DFT results

RPBE on rescaled r2SCAN geometries gives an isolated 0.95 nm thick (11-20) slab of elemental ruthenium in #194 (7 monolayers) (remark: this method missed its lab check on elements' work functions) a Φ of 4.25 eV.
PBEsol on rescaled r2SCAN geometries gives an isolated 1.86 nm thick (100) slab of gold in #225 (9 monolayers) (remark: this method missed its lab check on elements' work functions) a Φ of 5.21 eV.
DFT-r2SCAN gives an unsupported nanowire of diameter 0.47 nm with its axis along [2-1-10], made of dipalladium silicide in #189 (wire stoichiometry Pd5Si3, 8 atoms in the 1D unit cell) (remark: this method missed its lab check on elements' work functions; partly reconstructed from the ideal cut; magnetic here, unlike the bulk, perhaps spuriously) a Φ of 4.10 eV.
PBEsol on rescaled r2SCAN geometries predicts that an unsupported nanowire of diameter 0.48 nm with its axis along [10-10], made of osmium in #194 (periodic cell containing 6 atoms) (remark: this method missed its lab check on elements' work functions) has a Φ of 4.67 eV.